{"formula": "aluminum nitride (AlN)", "case": "Sc substitutional on Al adjacent to a vacant N site, charge 0, spin 1/2, about Cs symmetry, nucleus: Al with 3 N at 1.89 to 1.92 Å, 2.99 Å from the atom with the most spin, mean of 2 alike", "xc": "HSE06", "remark": "the isotropic part lacks core polarization", "²⁷Al Fermi contact coupling A_iso [MHz]": 195, "²⁷Al dipolar hyperfine coupling b (A∥ = a_iso + 2b) [MHz]": 15.0}